crystal & symmetry & functional & result \\
\hline
Cr$_{7}$B$_{10}$ & No. 65 & r2SCAN meta-GGA & volume per atom 8.0 Å3/atom \\
MnNi$_{6}$H$_{3}$ & No. 146 & r2SCAN meta-GGA & ΔE$_{f}$ -0.03 eV/atom \\